DFT results

crystal  symmetry  functional  lowest optical phonon frequency at Γ (imaginary shown as negative) [cm-1]
Cu2Co  I4/mmm  DFT-PBEsol  154.7
Mo3NaS3  P63/m  DFT-PBE  -552.3
SnZrN2Cl2  C2/m  PET-OMat-S+D3(BJ) (machine-learned potential)  52.34
FeCoNi  C2/m  MEAM (force field)  109.2
ordered In0.8Al0.2As  R3m  PET-OMAD-S (machine-learned potential)  31.18
Zn5S3SeTe  Imm2  PET-MAD-S 1.6+D3(BJ) (machine-learned potential)  51.18
NiPdCo  P3m1  PET-OMat-S (machine-learned potential)  92.35
K2Sn2CTe  P3m1  PET-OMat-S (machine-learned potential)  26.55
NiAuSn8  C222  PET-OMat-S (machine-learned potential)  38.68
BiSbSe3  R3m  PET-OMAD-S+D3(BJ) (machine-learned potential)  52.28
PtPdCu2  C2/m  EAM (force field)  88.79
Mo5W2  C2/m  PET-OMAD-S (machine-learned potential)  145.3
TiSiO4  I41md  rigid-ion Morse (force field)  -48.74
ordered Sb2Se0.5Te2.5  C2/m  DFT (LDA)  39.98
Cu2NiPt  Pmm2  MACE-MPA-0 (machine-learned potential)  96.46
ScInO3  R3c  DFT-PBEsol  139.3